Simulation summary

Formula	Space group	Case	Theory	Remark	Result	observed
Ti$_{7}$La$_{24}$SbO$_{48}$	No. 8	-	HSE06	the magnetic order is undecided	largest local moment 0.58 μ_B; μ_0M_s 0.03 T; energy advantage of parallel spin alignment over the best alternative arrangement 0.0 meV per magnetic atom	-
ZnAs$_{2}$	No. 14	-	r2SCAN+rVV10	-	E$_{f}$ -0.20 eV/atom	formation enthalpy -41.8 kJ/mol (single crystal, 298.15 K)
U$_{2}$LuO$_{2}$Se$_{3}$	No. 139	-	r2SCAN	the magnetic order is undecided	largest local moment 2.09 μ_B; μ_0M_s 0.34 T; magnitude of the spin polarization at the Fermi level 94 %	-
Ga7BSe20	Cm	(10-1) surface	r2SCAN+rVV10	-	surface energy 0.15 J/m2	-
Zr$_{4}$CuSe$_{8}$	No. 216	-	r2SCAN	-	atomic volume 24.7 Å^3/atom	-
GdBiTe3	R-3m	-	r2SCAN+rVV10	-	net magnetization 0.00 μB/atom	-
V$_{12}$Sr$_{16}$O$_{39}$	No. 1	element: V	PBEsol+U+V (U and V by linear response)	-	maximum atomic moment m$_{max}$ within PBEsol+U+V 1.45 μ_B	-
In$_{2}$K$_{3}$Te$_{4}$	No. 58	-	r2SCAN+rVV10	-	net magnetization 0.00 μB/atom	-
CaH$_{5}$B	No. 31	-	HSE06	-	calculated smallest direct gap 4.95 eV	-
CoMg$_{7}$Li$_{8}$Rb$_{8}$O$_{16}$	No. 8	-	r2SCAN	-	E$_{f}$ -2.02 eV/atom	-
K2ZnTe2	Ibam, No. 72	-	an optimally tuned hybrid (PBE-based, with a spin-orbit correction)	-	calculated difference between the minimum direct gap and the fundamental gap with the optimally tuned hybrid functional 0.21 eV	-
CoNbGe	No. 62	-	r2SCAN	-	modulus of rigidity 107 GPa; Young's modulus (Y) 271 GPa	-